Computed values

Within HSE06, CrFeIr₂ in I4̄m2, #119 is found to have a density of states within about 0.2 eV of the Fermi level of 0.637 states/eV per atom, a spin polarisation near the Fermi level of 7.74 % and a largest spin moment on one atom of 3.509 μB.

YTaAs in I4/mmm, #139 (+2.25% biaxial strain in the (001) plane, other dimensions held) was studied in HSE06, where its lowest optical phonon at the zone centre (negative if imaginary) equals 115.4 cm⁻¹.

CsNbCl6 in R-3 was studied in PBEsol (remark: doubtful: two programs disagree under PBEsol), where its volume equals 28.3 Å³/atom.

Within PET-OMAD-S (machine-learned potential), Hf₂W₃VC₆ in P3m1, #156 is found to have a formation energy of -0.36 eV/atom.

AgGaSeTe in Cc was studied in r2SCAN, where its calculated band gap equals 0.76 eV.